* LuTa₂B₄ (Immm): PBE mass density 12.38 g/cc, energy relative to competing phases 17 meV/atom, cohesion energy 7.24 eV per atom, electronic DOS g(EF) 0.21 per eV per atom
* BaLa2ThO6 (P-3m1): r2SCAN incompressibility 120 GPa, shear modulus of elasticity 47 GPa, Young's modulus (Y) 126 GPa
* KPt₂S₃ (R-3m): HSE06 calculated lowest direct bandgap 2.08 eV
* NbV₂O₆ (P4₂/mnm): r2SCAN largest site-resolved magnetic moment 1.17 μB, spontaneous magnetization 0.37 T, unsigned degree of spin polarisation at EF 100 %